Calculated properties

a-HfO2 (6.7 OH/nm²), reaction SiMe3(NEt2) → SiMe3* + NEt2* (SiMe3(NEt2) = (diethylamino)trimethylsilane), supercell area 1.19 nm², p_gas = 10 Pa / transition-state theory on optB88-vdW//r2SCAN+rVV10 (remark: r2SCAN+rVV10 missed its lab check on sticking probabilities; a product has no bond to the surface, and might desorb; one patch of a glass that a learned potential made; the product can fall back, so it assumes a further step that takes 1 s; with estimated vibrations) / log10 of the net rate per site in s⁻¹ at 150 °C, for this reaction in the absence of competing ones: -11.5 / log10 of the net rate per site in s⁻¹ at 250 °C, for this reaction in the absence of competing ones: -11.6 / log10 of the net rate per site in s⁻¹ at 350 °C, for this reaction in the absence of competing ones: -12.5 / log10 of the net rate per site in s⁻¹ at 450 °C, for this reaction in the absence of competing ones: -13.2
wurtzite Al0.75Sc0.25N with In on 2.08% of the cation sites, stress-free, one quasi-random Al35Sc12InN48 cell / PBEsol / longitudinal sound velocity v33^D: 8.90 km s⁻¹